crystal & space group & theory & remark & result \\
\hline
Ca$_{2}$ScN$_{3}$ & Immm, #71 & optB86b-vdW & - & volume 14 Å³/atom \\
Ga$_{3}$AlAs$_{2}$Sb$_{2}$ & Cmm2, #35 & DFT-r2SCAN & without LO-TO splitting & highest zone-center phonon frequency 335 cm-1 \\
BeHg4S5 & I-4 & MS1 & - & mean electron effective mass 0.07 m_e \\
CaThI$_{6}$ & C2/m, #12 & rVV10 & - & hole mass (harmonic mean over directions) 1.187 m_e; shear modulus (Hill average) 8.50 GPa; Young's modulus (Hill average) 21.79 GPa; Poisson's ratio (Hill average) 0.281 \\